First-principles data

* Cu (space group Fm-3m), (111) cleavage with Zn replacing Cu atoms at the fracture plane, Zn areal density 4.52 nm⁻², i.e. 1 per 4 in-plane primitive cells, uncharged cell, interlayer spacing 2.06 Å at the cut: r2SCAN meta-GGA unrelaxed E_sep (opening δ = 0.25 Å) 0.270 J m-2, unrelaxed E_sep (opening δ = 0.45 Å) 0.668 J m-2, unrelaxed E_sep (opening δ = 0.65 Å) 1.081 J m-2, unrelaxed E_sep (opening δ = 0.9 Å) 1.541 J m-2, unrelaxed E_sep (opening δ = 1.4 Å) 2.199 J m-2, unrelaxed E_sep (opening δ = 2.2 Å) 2.717 J m-2
* Si (space group Fd-3m), (111) cleavage with C replacing Si atoms at the fracture plane, C areal density 1.95 nm⁻², i.e. 1 per 4 in-plane primitive cells, uncharged cell, interlayer spacing 2.36 Å at the cut: r2SCAN meta-GGA unrelaxed E_sep (opening δ = 2.2 Å) 3.153 J m-2, energy per unit area to pull the two halves far apart without relaxation 3.299 J m-2